Computed values

Formula	Space group	System	Method	Remark	Substitution energy [eV]
Zr4S5SeTe2	Pm	N substituting for S (site 5 of 5), 1 in 15	r2SCAN+D3(BJ)	-	1.05
MgZn2O3	Amm2, No. 38	zinc-site gallium (site 3 of 4), 1 out of 8	hybrid DFT (HSE06)	doubtful: it includes the strain energy of another functional's geometry	0.71
MgY2AlN	P4/mmm, No. 123	nitrogen-site oxygen, 1 out of 8	DFT (LDA)	doubtful: it includes the strain energy of another functional's geometry	-2.68
beta-MoGe2	-	germanium-site zinc, 1 out of 18	r2SCAN+rVV10	-	0.43